Calculated properties

With ωB97M-V/SMD//B3LYP-D4 with no outer waters, we obtain for the [MoO(C₆H₄O₂)(OH)(H₂O)] species in an aqueous medium (distorted trigonal bipyramidal, doublet, ligand bound by 2 phenolic O; ligand, in any protonation state: catecholate) a spin population on Mo of 0.98.